Calculated properties

Calculations on C$_{7}$H$_{5}$P in #7 (with the lattice vectors of C$_{7}$H$_{5}$As) with r2SCAN+D3(BJ) yield an electron effective mass of 2.32 m_e. With GGA-PBEsol, we obtain for Y4C3 in I-43d (at 1.5 GPa) (remark: doubtful: the gap is so narrow that the bands may be inverted) an electron effective mass of 0.09 m_e. Calculations on C$_{6}$H$_{16}$B$_{2}$Cl$_{4}$N$_{2}$ in #2 with r2SCAN+D3(BJ)-ATM yield an electron effective mass of 1.07 m_e. Calculations on Ba$_{4}$Zn$_{2}$N$_{2}$AsP in #6 with r²SCAN yield an electron effective mass of 0.74 m_e. Calculations on InAl$_{3}$BP$_{5}$ in #160 with GGA-PBEsol (remark: doubtful: the gap is so narrow that the bands may be inverted) yield an electron effective mass of 0.19 m_e. Calculations on Cs$_{3}$NbO$_{4}$ in #44 (ε$_{biax}$ = +0.75% in the (001) plane) with GGA-PBEsol yield an electron effective mass of 0.53 m_e. Calculations on C22H10Cl4N2 in P-1 with PBEsol+D3(BJ) yield an electron effective mass of 2.56 m_e. Calculations on wurtzite LiBr in #186 (at 3 GPa) with r²SCAN yield an electron effective mass of 0.40 m_e. Calculations on SrZrIrAl in #216 with mTASK yield an electron effective mass of 0.27 m_e. Calculations on C$_{2}$Cl$_{4}$N$_{3}$P in #63 (at 1 GPa) with HSE06+D3 (remark: doubtful) yield an electron effective mass of 3.40 m_e. With GGA-PBEsol, we obtain for RbK2Ag3C6 in C2/m an electron effective mass of 0.59 m_e. With r²SCAN, we obtain for HgCd5Se3Te3 in Pm an electron effective mass of 0.05 m_e. Calculations on Nb$_{2}$MoO$_{8}$ in #35 (ε$_{biax}$ = +2% in the (001) plane) with MGGAC yield an electron effective mass of 2.46 m_e. With r2SCAN+SOC, we obtain for CuHgScTe3 in Cm (remark: doubtful) an electron effective mass of 0.85 m_e. Calculations on MgCu$_{2}$F$_{12}$ in #115 with r2SCAN+rVV10 (remark: doubtful) yield an electron effective mass of 0.75 m_e. With AK13, we obtain for ZnInAlSeTe$_{3}$ in #1 an electron effective mass of 0.49 m_e.